Simulation summary

We ran PBE on a two-dimensional structure of ordered NiSe0.5Te0.5 (uniaxial ε = +2.4% along the shortest lattice translation) (remark: doubtful) and found that its work function is 4.90 eV.
We ran PBE+SOC on a two-dimensional structure of Ge3S5Te (with the lattice vectors of Hf3S5Te) (remark: doubtful) and found that its work function is 5.53 eV.
We ran WC on a two-dimensional structure of ordered WTe0.75S1.25 (remark: doubtful) and found that its work function is 5.03 eV.
We ran optB86b-vdW on a two-dimensional structure of MnPSe3 (remark: not the ground state) and found that its work function is 4.88 eV.
When a sheet of WMo2SnTe8 (+2.25% uniaxial strain in its plane, at right angles to a shortest lattice vector) is calculated with rev-vdW-DF2 (remark: doubtful), the work function is 4.66 eV.
When a two-dimensional structure of TiSnSe4 (isotropic in-plane strain of +4.8%) is calculated with LDA, the work function is 6.12 eV.
We ran LDA on a two-dimensional structure of ordered YCI0.5Br0.5 (uniaxially strained in-plane by +3%, normal to a shortest lattice vector) (remark: doubtful) and found that its work function is 4.93 eV.
When a sheet of CrNbS4 is calculated with HSE03 (remark: not the ground state; doubtful: this k-mesh is coarse for a metal), the work function is 6.29 eV.
We ran LDA on a two-dimensional structure of Zr2VWSe8 (remark: not the ground state) and found that its work function is 5.29 eV.
We ran SCAN on a two-dimensional structure of NbSe2 (uniaxial ε = +1% along the shortest lattice translation) and found that its work function is 5.67 eV.
We ran PBEsol on a two-dimensional structure of YCI and found that its work function is 4.35 eV.
When a two-dimensional structure of ordered Ta2Se0.5S0.5 is calculated with SCAN (remark: doubtful), the work function is 3.83 eV.
We ran PBEsol on a sheet of FeTaSe4 (+3.6% uniaxial strain along a shortest lattice vector) and found that its work function is 4.89 eV.
When a two-dimensional structure of NbWS2Se2 is calculated with revPBE (remark: doubtful), the work function is 5.33 eV.
We ran PBEsol on a two-dimensional structure of PbSTe (remark: doubtful) and found that its work function is 5.36 eV.
When a two-dimensional structure of NbZrS2Te2 (isotropic in-plane strain of +2.4%) is calculated with r2SCAN, the work function is 4.94 eV.
When a two-dimensional structure of NbMoS3Se (uniaxial ε = +0.75% along the shortest lattice translation) is calculated with PBE (remark: doubtful), the work function is 5.98 eV.
We ran vdW-DF on a two-dimensional structure of IrO2 and found that its work function is 6.81 eV.
When a two-dimensional structure of ordered SnWS2Te1.5Se0.5 is calculated with PBEsol (remark: doubtful), the work function is 5.30 eV.
We ran SCAN on a two-dimensional structure of HfZrTaSe6 and found that its work function is 5.05 eV.
When a sheet of TiF3 (-2% biaxial strain in its plane) is calculated with PBEsol (remark: doubtful: two programs disagree under PBEsol), the work function is 4.80 eV.
We ran r2SCAN on a sheet of VSe2 (remark: doubtful) and found that its work function is 5.36 eV.
When a two-dimensional structure of VWTe4 (with the lattice vectors of TaWTe4) is calculated with r2SCAN+rVV10, the work function is 5.08 eV.
When a two-dimensional structure of TaSe2 (with the lattice vectors of TaS2) is calculated with PBE, the work function is 5.24 eV.